Q: What does r²SCAN give for B1 AlN (+1% biaxial strain in the (111) plane)?
A: The total energy per atom referenced to zero strain is 3.877 meV per atom and the average of the two in-plane principal stresses (tension taken as positive) is 7.427 GPa.

Q: What does RPBE give for orthorhombic ordered Hf0.5Ti0.5O2 (space group Pnc2, no. 30) (-1.2% biaxial strain in the (001) plane)?
A: The total energy per atom referenced to zero strain is 3.714 meV per atom and the average of the two in-plane principal stresses (tension taken as positive) is -3.912 GPa.

Q: What does r²SCAN give for HgCdSeTe (space group Pmm2) (-4.5% biaxial strain in the (010) plane, other dimensions held)?
A: The total energy per atom referenced to zero strain is 45.93 meV per atom and the average of the two in-plane principal stresses (tension taken as positive) is -5.417 GPa.

Q: What does Stillinger-Weber (force field) give for a nanosheet of W2MoS3Se3 (+2.4% uniaxial strain in its plane, at right angles to a shortest lattice vector, other dimensions held)?
A: The total energy per atom referenced to zero strain is 6.151 meV per atom and the in-plane uniaxial stress (+ tensile, − compressive) is 2.706 N/m.

Task: estimate the PET-MAD-S 1.6 (machine-learned potential) result for rhombohedral ordered LiTa0.5Nb0.5O3 (space group R-3, no. 148) (-4.5% biaxial strain in the (11-20) plane).
Answer: total energy per atom referenced to zero strain 47.98 meV per atom and average of the two in-plane principal stresses (tension taken as positive) -17.25 GPa

Task: estimate the PET-OMat-S+D3(BJ) (machine-learned potential) result for orthorhombic ordered W0.25Mo0.75S2 (space group Pmm2, no. 25) (+2.4% biaxial strain in the (001) plane, other dimensions held).
Answer: total energy per atom referenced to zero strain 8.699 meV per atom and average of the two in-plane principal stresses (tension taken as positive) 3.084 GPa

Task: estimate the PET-MAD-S 1.6 (machine-learned potential) result for monoclinic ordered Sc0.5Ga0.5N (space group C2/m, no. 12) (+3% biaxial strain in the (001) plane).
Answer: total energy per atom referenced to zero strain 21.73 meV per atom and average of the two in-plane principal stresses (tension taken as positive) 10.36 GPa

Q: What does PET-OMat-S (machine-learned potential) give for monoclinic ordered In1.5Ga1.5N2As (space group Cm, no. 8) (+1% biaxial strain in the (001) plane)?
A: The total energy per atom referenced to zero strain is 1.065 meV per atom and the average of the two in-plane principal stresses (tension taken as positive) is 0.994 GPa.